fluorite-type PtSn2 (Fm-3m), Sb substituting for Sn, 1 in 16; r2SCAN; lattice constant a: 6.491 Å; mean distance from the doped site to its 4 nearest neighbours: 2.832 Å; change in volume per atom: 0.309 %